Computed values

MACE-MPA-0 (machine-learned potential) gives Al1 Hf4 P1 [I422, no. 97] a bulk elastic modulus of 148 GPa. PBEsol predicts that Cu5 Sc1 [P6/mmm, no. 191] has a bulk elastic modulus of 137 GPa. MACE-MPA-0 (machine-learned potential) gives Co1 Fe5 Ge1 Mn1 [Pm, no. 6] a bulk elastic modulus of 169 GPa. LDA predicts that Br3 Ca3 P1 [Pm3̄m, no. 221] has a bulk elastic modulus of 45 GPa. PET-MAD-S 1.6+D3(BJ) (machine-learned potential) gives CdAt2 [R-3m] a bulk elastic modulus of 18 GPa. PET-OMAD-S (machine-learned potential) predicts that Al2 As3 Ga1 [Pmn2₁, no. 31] has a bulk elastic modulus of 66 GPa. rVV10 predicts that I4 Li1 Sc1 [C2/m, no. 12] has a bulk elastic modulus of 18 GPa. PBEsol predicts that Hf3Ti2NbCoSb2 [Amm2] has a bulk elastic modulus of 141 GPa. PET-MAD-S 1.6 (machine-learned potential) gives Mg2 S1 Se4 Zn3 [P1, no. 1] a bulk elastic modulus of 57 GPa. PET-OMat-S (machine-learned potential) predicts that Ag1 Au3 In8 [P422, no. 89] has a bulk elastic modulus of 56 GPa. PBEsol predicts that Ca1 N2 Ta1 [R3̄m, no. 166] has a bulk elastic modulus of 214 GPa. BEEF-vdW predicts that chalcopyrite AgTlS₂ has a bulk elastic modulus of 41 GPa. PBEsol gives O8 Si1 Sn6 [F4̄3m, no. 216] a bulk elastic modulus of 43 GPa. MACE-MPA-0+D3(BJ) (machine-learned potential) gives N2 O3 Sc4 [C2/m, no. 12] a bulk elastic modulus of 158 GPa. PET-OMat-S (machine-learned potential) gives Ag1 As2 Sc1 [P4/nmm, no. 129] a bulk elastic modulus of 85 GPa. PBEsol gives Pt3AuZn2 [P4/mmm] a bulk elastic modulus of 210 GPa.